formula  system  theory  remark  solute segregation energy, referenced to a substitutional site in bulk Al3Sc (negative values favour segregation) [eV]
S substituting for Al at the Σ5 (310)[001] symmetric tilt grain boundary in L1_2-Al3Sc  solute replacing Al at 1.0 Å from the GB plane, coverage of 1 atom per 1.06 nm²  r²SCAN  not checked against measurements  -1.93